formula & symmetry & case & method & remark & near-Fermi-level density of states (DOS, window half-width ≈ 0.2 eV) [states/eV per atom] \\
\hline
SrPtCuAs$_2$ & P4/nmm & (100) face, 4.3 Å slab & hybrid DFT (HSE06) & doubtful & 0.275 \\